Relaxed structures from a DFT study of Ga on In's site at the In core of the 90° Shockley partial in InP (F-43m)

They can include metastable forms and reference structures, such as a clean host or a free molecule. Learned potentials proposed many of the starting structures, and made any amorphous part.

The defect in the dipole's cell (GaIn287P288), relaxed in r2SCAN:
576
Lattice="20.4103 -20.5032 0.021 22.9027 20.5032 -0.0398 0 0 16.707" pbc="T T T"
In 23.637 -16.659 0.018
P 11.417 -10.664 0.021
In 28.285 -9.842 0.002
P 21.138 -7.263 0.002
P 28.306 -7.283 0.006
In 8.953 -6.357 0.016
In 23.547 -6.4 0
In 30.702 -6.439 0.024
P 30.781 -3.871 0.01
P 37.692 -3.93 -0.002
P 8.854 -3.801 0.016
P 23.695 -3.839 -0.004
In 3.964 -2.975 0.006
In 18.929 -2.985 -0.003
P 19.36 -0.451 -0.009
In 1.108 0.429 0.002
In 8.18 0.407 0.031
P 36.879 2.937 -0.008
P 22.067 2.99 -0.012
P 14.972 3.128 0.002
In 17.356 3.905 0.003
In 24.484 3.864 -0.014
P 17.439 6.447 0.005
P 24.599 6.42 -0.007
P 31.883 6.362 0.038
In 19.831 7.283 -0.004
In 27.019 7.268 -0.001
In 34.307 7.255 -0.008
P 12.648 9.789 -0.015
P 19.841 9.834 0.004
P 27.054 9.829 -0.006
In 15.041 10.624 0.031
In 22.236 10.694 -0.01
In 29.473 10.69 0.007
P 22.183 13.252 -0.015
P 29.442 13.252 -0.015
In 17.391 14.024 -0.004
In 24.588 14.107 -0.022
In 19.638 17.494 -0.032
P 3.532 -0.438 0.065
In 31.866 3.783 0.112
P 15.005 13.173 0.087
In 14.517 0.62 0.219
In 33.183 -3.091 0.289
P 33.931 -0.618 0.902
In 12.025 0.648 1.515
P 36.004 -0.631 1.742
P 12.754 -3.714 1.932
In 12.673 -6.292 2.03
P 30.051 -0.501 2.006
In 25.387 0.444 1.99
In 40.845 0.448 2.038
In 9.078 7.239 2.048
In 23.223 17.511 2.048
P 22.838 20.058 2.044
P 17.627 -17.506 2.088
In 20.04 -16.647 2.093
P 19.913 -14.094 2.091
P 27.083 -14.062 2.064
In 15.031 -13.264 2.097
In 22.321 -13.241 2.089
P 15.036 -10.684 2.092
P 22.285 -10.684 2.087
P 29.456 -10.715 2.087
In 31.857 -9.911 2.089
In 10.216 -9.758 2.115
In 17.464 -9.822 2.094
In 24.685 -9.823 2.087
P 31.843 -7.371 2.094
P 17.517 -7.256 2.099
P 24.721 -7.268 2.086
P 10.232 -7.172 2.102
In 19.944 -6.404 2.092
In 27.122 -6.43 2.085
P 27.228 -3.87 2.076
P 5.224 -3.81 2.106
P 20.099 -3.843 2.097
In 36.512 -3.145 2.102
In 22.524 -2.968 2.08
In 29.623 -3.043 2.094
In 7.648 -2.904 2.144
In 15.28 -2.925 2.06
P 15.898 -0.437 2.115
P 22.946 -0.427 2.057
In 4.78 0.433 2.131
In 18.273 0.426 2.106
P 4.426 2.983 2.083
P 18.5 2.983 2.082
P 25.707 2.992 2.062
P 11.356 3.093 2.133
In 35.545 3.723 2.079
In 28.161 3.825 2.072
In 6.798 3.896 2.05
In 13.748 3.947 2.076
In 20.893 3.854 2.082
P 35.508 6.32 2.068
P 21.005 6.411 2.085
P 28.243 6.393 2.081
P 13.839 6.478 2.082
In 30.676 7.243 2.131
In 16.243 7.262 2.095
In 23.405 7.28 2.084
P 16.242 9.807 2.115
P 23.437 9.84 2.082
P 30.706 9.824 2.095
In 18.633 10.661 2.094
In 25.848 10.701 2.081
P 18.583 13.213 2.094
P 25.813 13.262 2.071
In 20.969 14.085 2.076
In 28.23 14.133 2.076
P 20.836 16.641 2.057
In 34.223 -6.547 2.223
P 7.234 -0.365 2.253
P 33.033 2.884 2.25
P 34.164 -4.007 2.409
In 32.352 0.415 2.651
P 12.327 -0.418 3.872
In 28.83 0.427 4.038
In 37.083 0.427 3.991
In 11.644 -2.88 4.092
P 26.446 -0.442 4.13
P 39.561 -0.439 4.055
In 1.132 0.433 4.149
P 14.92 2.971 4.123
P 36.85 2.971 4.148
P 8.027 3.164 4.133
In 39.291 3.84 4.129
Ga 10.262 3.945 4.11
P 10.259 6.329 4.113
P 24.437 16.649 4.141
In 19.634 17.523 4.133
P 21.234 -17.518 4.179
In 23.635 -16.659 4.181
P 16.276 -14.103 4.179
P 23.507 -14.106 4.177
In 25.903 -13.253 4.169
In 18.698 -13.246 4.178
P 11.421 -10.676 4.194
P 18.676 -10.686 4.177
P 25.853 -10.701 4.173
In 28.254 -9.885 4.168
In 13.835 -9.764 4.172
In 21.091 -9.831 4.176
P 21.14 -7.272 4.175
P 28.25 -7.341 4.174
P 13.862 -7.18 4.152
In 30.66 -6.6 4.187
In 16.313 -6.363 4.183
In 23.545 -6.404 4.172
In 9.031 -6.232 4.193
P 30.641 -4.075 4.166
P 37.7 -3.91 4.204
P 16.433 -3.799 4.19
P 23.686 -3.847 4.167
P 9.068 -3.626 4.198
In 3.938 -2.987 4.183
In 18.9 -2.964 4.179
In 26.092 -2.99 4.162
P 3.534 -0.446 4.173
P 19.359 -0.433 4.233
In 14.722 0.399 4.201
In 21.79 0.437 4.176
P 29.356 2.947 4.183
P 22.083 2.988 4.165
In 17.307 3.831 4.164
In 24.501 3.857 4.154
P 17.408 6.389 4.18
P 24.616 6.42 4.164
P 31.879 6.354 4.243
In 12.627 7.249 4.168
In 19.802 7.249 4.173
In 34.31 7.24 4.163
In 27.035 7.283 4.166
P 12.626 9.795 4.174
P 19.828 9.805 4.177
P 27.081 9.852 4.164
In 15.035 10.594 4.211
In 22.223 10.677 4.17
In 29.502 10.737 4.175
P 22.174 13.235 4.163
P 29.51 13.319 4.158
In 17.386 14.035 4.188
In 24.577 14.095 4.157
In 31.849 3.774 4.332
P 15.019 13.138 4.264
In 8.383 0.613 4.359
In 32.926 -3.129 4.489
P 32.253 -0.638 5.128
In 10.848 0.621 5.639
P 30.174 -0.635 5.949
P 11.354 3.113 6.049
P 36.12 -0.504 6.136
In 40.817 0.433 6.146
P 29.456 -10.718 6.247
In 29.583 -3.13 6.239
In 25.359 0.459 6.246
P 4.416 2.986 6.24
In 6.8 3.883 6.228
In 13.777 3.858 6.2
In 28.127 3.856 6.245
P 13.833 6.413 6.238
In 9.08 7.231 6.195
P 25.806 13.246 6.243
In 20.97 14.093 6.247
In 28.22 14.113 6.24
P 20.832 16.652 6.224
In 23.221 17.523 6.226
P 22.847 20.073 6.193
P 17.603 -17.517 6.26
In 20.024 -16.661 6.265
P 19.903 -14.103 6.269
P 27.084 -14.072 6.268
In 22.313 -13.251 6.267
In 15.073 -13.22 6.268
P 15.053 -10.653 6.257
P 22.277 -10.692 6.267
In 31.851 -9.89 6.286
In 10.218 -9.762 6.281
In 17.48 -9.812 6.264
In 24.676 -9.832 6.258
P 17.53 -7.253 6.258
P 24.706 -7.278 6.263
P 31.843 -7.348 6.298
P 10.232 -7.175 6.278
In 27.11 -6.458 6.264
In 19.954 -6.403 6.262
In 12.673 -6.296 6.265
P 27.191 -3.903 6.261
P 5.206 -3.836 6.261
P 20.106 -3.847 6.257
P 12.745 -3.713 6.27
In 36.504 -3.052 6.275
In 22.529 -2.976 6.258
In 7.616 -2.902 6.257
In 15.251 -2.912 6.303
P 7.003 -0.41 6.292
P 22.953 -0.437 6.262
In 4.628 0.426 6.291
In 18.123 0.431 6.311
P 18.48 2.977 6.256
P 25.688 3.004 6.254
In 20.885 3.84 6.25
In 35.638 3.846 6.278
P 20.999 6.401 6.258
P 28.233 6.416 6.262
P 35.557 6.406 6.254
In 16.227 7.242 6.269
In 23.403 7.267 6.251
In 30.664 7.27 6.307
P 16.238 9.791 6.296
P 23.435 9.828 6.255
P 30.702 9.843 6.27
In 18.631 10.645 6.264
In 25.846 10.686 6.252
P 18.591 13.197 6.265
In 34.233 -6.537 6.366
P 15.664 -0.377 6.424
P 33.218 2.94 6.432
P 34.189 -3.992 6.485
In 33.842 0.464 6.822
P 10.582 -0.41 8.014
In 29.128 0.434 8.192
In 37.359 0.404 8.168
In 10.291 3.895 8.236
P 21.235 -17.519 8.349
In 23.639 -16.659 8.347
In 25.9 -13.206 8.341
P 25.875 -10.657 8.345
In 28.285 -9.843 8.333
P 28.306 -7.283 8.349
P 13.894 -7.226 8.33
In 26.102 -2.964 8.343
In 11.273 -2.884 8.252
P 19.364 -0.451 8.349
P 39.744 -0.453 8.279
P 26.642 -0.435 8.261
In 21.767 0.441 8.331
P 36.879 2.937 8.346
P 7.934 2.984 8.318
P 22.068 2.99 8.344
P 29.39 2.976 8.312
P 14.969 3.106 8.315
In 17.351 3.897 8.339
In 24.485 3.865 8.341
In 39.294 3.854 8.323
P 10.256 6.44 8.299
P 24.599 6.42 8.347
In 12.656 7.246 8.325
In 19.828 7.28 8.348
In 34.307 7.256 8.346
P 12.648 9.789 8.339
P 27.055 9.83 8.347
In 22.235 10.693 8.343
P 22.183 13.251 8.337
P 29.444 13.255 8.338
In 17.39 14.024 8.349
In 24.588 14.107 8.331
P 24.455 16.663 8.313
In 19.637 17.493 8.321
P 16.28 -14.09 8.361
P 23.515 -14.101 8.352
In 18.702 -13.236 8.36
P 11.417 -10.664 8.376
P 18.675 -10.675 8.358
In 13.844 -9.796 8.353
In 21.091 -9.823 8.356
P 21.137 -7.262 8.357
In 8.954 -6.353 8.367
In 16.336 -6.393 8.352
In 23.547 -6.4 8.353
In 30.702 -6.439 8.374
P 30.781 -3.871 8.361
P 37.692 -3.931 8.352
P 8.854 -3.796 8.362
P 16.485 -3.84 8.35
P 23.694 -3.838 8.35
In 3.965 -2.975 8.357
In 18.93 -2.985 8.353
P 3.537 -0.437 8.415
In 1.111 0.429 8.352
In 8.188 0.411 8.378
P 17.437 6.44 8.356
P 31.883 6.362 8.392
In 27.019 7.269 8.353
P 19.84 9.831 8.355
In 15.041 10.624 8.385
In 29.474 10.691 8.36
P 15.005 13.173 8.441
In 31.866 3.783 8.466
In 33.183 -3.091 8.641
In 14.54 0.589 8.553
P 33.932 -0.618 9.255
In 12.052 0.598 9.825
P 36.004 -0.629 10.095
P 12.749 -3.707 10.28
In 25.386 0.443 10.346
P 11.417 3.045 10.344
P 17.631 -17.504 10.439
In 20.046 -16.648 10.441
P 19.916 -14.094 10.443
P 27.084 -14.061 10.417
In 22.324 -13.243 10.44
P 15.037 -10.683 10.448
P 22.288 -10.686 10.439
P 29.45 -10.685 10.428
In 31.859 -9.902 10.44
In 17.465 -9.821 10.449
In 24.689 -9.825 10.438
P 31.845 -7.363 10.445
P 24.722 -7.269 10.438
In 19.945 -6.403 10.448
In 27.125 -6.433 10.433
In 12.672 -6.287 10.383
P 27.229 -3.872 10.427
In 22.523 -2.968 10.435
In 29.623 -3.043 10.446
In 15.278 -2.923 10.415
P 30.051 -0.501 10.359
P 22.945 -0.427 10.415
In 40.849 0.45 10.39
P 4.396 2.978 10.421
P 18.489 2.985 10.43
P 25.705 2.991 10.418
In 35.546 3.724 10.433
In 28.16 3.825 10.426
In 6.76 3.897 10.381
In 13.78 3.942 10.395
In 20.885 3.854 10.434
P 35.508 6.321 10.422
P 21.002 6.411 10.438
P 28.243 6.393 10.435
P 13.84 6.475 10.434
In 9.067 7.276 10.38
In 16.244 7.263 10.446
In 23.402 7.28 10.437
P 23.436 9.839 10.435
P 30.706 9.825 10.449
In 18.636 10.662 10.446
In 25.847 10.7 10.434
P 18.586 13.215 10.447
P 25.812 13.261 10.424
In 20.971 14.086 10.429
In 28.229 14.131 10.429
P 20.838 16.643 10.41
In 23.225 17.513 10.401
P 22.842 20.059 10.396
In 15.032 -13.263 10.451
In 10.215 -9.756 10.468
P 17.517 -7.254 10.456
P 10.231 -7.169 10.454
P 5.223 -3.812 10.458
P 20.098 -3.842 10.454
In 36.514 -3.142 10.455
In 7.647 -2.909 10.492
P 15.903 -0.437 10.478
In 4.788 0.432 10.481
In 18.275 0.427 10.463
In 30.676 7.243 10.485
P 16.246 9.808 10.468
In 34.225 -6.542 10.575
P 7.243 -0.371 10.599
P 33.034 2.885 10.604
P 34.166 -4.003 10.762
In 32.353 0.416 11.004
P 12.311 -0.411 12.216
In 37.085 0.429 12.345
In 11.642 -2.878 12.443
P 39.565 -0.436 12.408
In 28.83 0.426 12.391
P 21.231 -17.518 12.532
In 23.632 -16.661 12.534
P 16.279 -14.103 12.532
P 23.508 -14.107 12.531
In 25.903 -13.252 12.523
In 18.701 -13.247 12.531
P 11.421 -10.674 12.547
P 18.679 -10.687 12.531
P 25.855 -10.7 12.526
In 28.253 -9.877 12.522
In 13.834 -9.76 12.525
In 21.094 -9.833 12.529
P 21.143 -7.274 12.529
P 28.25 -7.335 12.528
P 13.859 -7.175 12.505
In 30.661 -6.596 12.54
In 16.31 -6.358 12.539
In 23.548 -6.406 12.525
In 9.03 -6.232 12.547
P 30.642 -4.072 12.519
P 16.428 -3.794 12.549
P 23.688 -3.849 12.521
In 3.939 -2.988 12.536
In 18.896 -2.961 12.534
In 26.095 -2.994 12.515
P 3.54 -0.445 12.524
P 26.447 -0.445 12.483
In 1.136 0.434 12.502
In 21.785 0.437 12.533
P 29.356 2.947 12.537
P 14.912 2.976 12.474
P 22.074 2.989 12.519
P 36.854 2.973 12.502
P 7.878 3.104 12.492
In 17.301 3.831 12.516
In 39.297 3.841 12.483
In 10.27 3.935 12.466
In 24.495 3.856 12.508
P 17.406 6.39 12.533
P 24.614 6.418 12.518
P 10.259 6.477 12.471
In 19.801 7.249 12.526
In 34.31 7.242 12.517
In 12.654 7.289 12.52
In 27.033 7.281 12.519
P 12.642 9.828 12.526
P 19.828 9.806 12.53
P 27.079 9.851 12.518
In 22.223 10.677 12.524
In 29.501 10.736 12.528
P 22.175 13.235 12.516
P 29.509 13.317 12.512
In 17.394 14.044 12.541
In 24.577 14.095 12.51
P 24.438 16.65 12.494
In 19.638 17.527 12.486
P 37.704 -3.903 12.557
P 9.064 -3.627 12.551
P 19.353 -0.429 12.596
In 14.709 0.403 12.554
P 31.88 6.354 12.596
In 15.051 10.614 12.564
P 15.027 13.154 12.617
In 8.363 0.587 12.735
In 31.849 3.774 12.686
In 32.927 -3.126 12.842
P 32.253 -0.636 13.481
In 10.842 0.594 14.024
P 30.174 -0.634 14.303
P 36.122 -0.501 14.489
In 40.82 0.434 14.499
P 22.85 20.075 14.545
P 17.607 -17.516 14.616
In 20.029 -16.661 14.623
P 19.905 -14.104 14.623
P 27.083 -14.066 14.625
In 22.315 -13.253 14.622
In 15.073 -13.219 14.62
P 15.053 -10.652 14.609
P 22.28 -10.694 14.621
P 29.452 -10.686 14.614
In 31.854 -9.881 14.641
In 10.217 -9.761 14.635
In 17.481 -9.812 14.616
In 24.679 -9.832 14.613
P 17.53 -7.252 14.61
P 24.709 -7.278 14.617
P 10.231 -7.174 14.632
In 27.113 -6.461 14.623
In 19.955 -6.403 14.614
In 12.67 -6.291 14.619
P 27.193 -3.905 14.617
P 5.201 -3.843 14.616
P 20.106 -3.848 14.609
P 12.736 -3.706 14.628
In 29.584 -3.13 14.593
In 22.529 -2.977 14.611
In 36.506 -3.05 14.629
In 7.613 -2.92 14.617
P 22.953 -0.438 14.616
In 4.623 0.426 14.649
In 25.359 0.457 14.599
P 4.386 2.983 14.61
P 11.423 3.043 14.553
P 18.466 2.981 14.616
P 25.686 3.003 14.606
In 20.876 3.839 14.605
In 35.639 3.847 14.631
In 6.761 3.887 14.608
In 13.813 3.861 14.578
In 28.126 3.855 14.597
P 13.834 6.417 14.59
P 20.997 6.4 14.612
P 28.232 6.415 14.615
P 35.557 6.407 14.607
In 16.229 7.247 14.623
In 9.069 7.269 14.573
In 23.4 7.266 14.605
P 16.242 9.796 14.65
P 23.433 9.827 14.609
P 30.701 9.843 14.623
In 18.634 10.648 14.619
In 25.844 10.683 14.606
P 18.593 13.2 14.619
P 25.802 13.243 14.596
In 20.972 14.095 14.601
In 28.217 14.108 14.594
P 20.834 16.654 14.578
In 23.223 17.524 14.58
P 31.845 -7.34 14.653
In 34.236 -6.532 14.721
In 15.242 -2.902 14.66
P 6.991 -0.433 14.665
In 18.104 0.435 14.669
In 30.663 7.269 14.66
P 34.19 -3.987 14.839
P 15.637 -0.362 14.789
P 33.219 2.941 14.785
In 33.843 0.464 15.176
P 10.58 -0.414 16.41
In 29.128 0.434 16.545
In 37.359 0.404 16.523
In 11.271 -2.887 16.624
P 39.745 -0.453 16.632
P 26.643 -0.435 16.614
P 21.234 -17.518 16.715
P 16.28 -14.09 16.714
P 23.514 -14.1 16.711
In 18.702 -13.237 16.713
In 25.898 -13.204 16.699
P 18.675 -10.676 16.71
P 25.875 -10.655 16.704
In 13.843 -9.795 16.705
In 21.091 -9.823 16.708
P 13.894 -7.225 16.681
In 16.335 -6.392 16.703
P 16.484 -3.839 16.7
In 26.103 -2.964 16.696
In 21.764 0.441 16.682
P 7.932 2.981 16.674
P 29.39 2.976 16.664
In 10.291 3.892 16.673
In 39.294 3.854 16.677
P 10.257 6.438 16.654
In 12.656 7.247 16.679
P 24.455 16.663 16.668
